DFT results

Calculations on a two-dimensional structure of BiSeBr (space group P63mc) (1-layer-thick film) with rev-vdW-DF2 (remark: doubtful) yield an electron affinity of 5.11 eV.

With N12-SX, we obtain for Cs2PbF2Cl2(1 0 0) (space group I4/mmm) (film thickness 12.2 Å) an electron affinity of 1.14 eV.